DFT results

HSE06 gives Mg4Zn2S4TeSe [Cm] a lowest optical phonon frequency at Γ (imaginary shown as negative) of 63.29 cm^-1.
r²SCAN gives GeSi3C3Sn [R3m] a lowest optical phonon frequency at Γ (imaginary shown as negative) of 84.85 cm^-1.
r2SCAN+D3(BJ) gives NaH2N [P-421m] a lowest optical phonon frequency at Γ (imaginary shown as negative) of 144.7 cm^-1.
PET-OMat-S (machine-learned potential) predicts that TiV2MoN4 [P3m1] has a lowest optical phonon frequency at Γ (imaginary shown as negative) of 141.4 cm^-1.
GFN1-xTB (tight binding) predicts that β-Cu2HgI4 [I-42m] has a lowest optical phonon frequency at Γ (imaginary shown as negative) of 54.85 cm^-1.
SG4 predicts that cubic perovskite strontium metasilicate (at p = 10 GPa) has a lowest optical phonon frequency at Γ (imaginary shown as negative) of 267.6 cm^-1, a mean clamped-ion dielectric constant of 3.940, a static refractive index n(0) averaged over directions of 1.985 and a birefringence Δn (ne − no) of 0.000. In experiments on SrSiO3 (monoclinic) at ambient pressure, the refractive index is 1.637 (at 589 nm, larger of two listed indices).
PET-OMat-S (machine-learned potential) predicts that VW4C5 [P-6m2] has a lowest optical phonon frequency at Γ (imaginary shown as negative) of 81.75 cm^-1.
PET-OMAD-S (machine-learned potential) gives Ga5In3Sb8 [R3m] a lowest optical phonon frequency at Γ (imaginary shown as negative) of 19.51 cm^-1, an isotropic average of the lattice thermal conductivity tensor at room temperature of 8.328 W/m·K, a lattice thermal conductivity κ⊥ (normal to c) at room temperature of 9.074 W/m·K, a c-axis lattice thermal conductivity at room temperature of 6.836 W/m·K and a lattice thermal conductivity (κxx + κyy + κzz)/3 at room temperature with one isotope per element of 8.403 W/m·K.
rVV10 predicts that Mn2CaO8 [P-3m1] has a lowest optical phonon frequency at Γ (imaginary shown as negative) of 51.90 cm^-1.
r²SCAN predicts that Ga4SbAsBi2 [I-4] has a lowest optical phonon frequency at Γ (imaginary shown as negative) of 46.71 cm^-1.
HISS predicts that AlPd2Nb [P4/mmm] (at p = 2 GPa) has a lowest optical phonon frequency at Γ (imaginary shown as negative) of 120.0 cm^-1.
rVV10 gives Sn3S2Te4 [P3m1] (on the lattice of Zr3S2Te4) a lowest optical phonon frequency at Γ (imaginary shown as negative) of 19.29 cm^-1.